Simulation summary

- Ba2CeRuO6 (space group Fm-3m): SevenNet-0 (machine-learned potential) (remark: without LO-TO splitting) ω_max(Γ) 682 cm⁻¹
- ordered In0.5Ga0.25Al0.25Sb0.75As0.25 (space group #1), +1% (001) biaxial strain: DFT (LDA) (remark: doubtful: the gap is so narrow that the bands may be crossed or inverted) calculated minimum direct energy gap 0.066 eV
- Cd1 Cu2 I4 (space group #121): DFT-r2SCAN lowest zone-centre optic mode frequency (negative when imaginary) 45.60 cm⁻¹
- Co3 Cr2 Fe1 Ta6 (space group #71): DFT-PBEsol (remark: without LO-TO splitting) ω_max(Γ) 276 cm⁻¹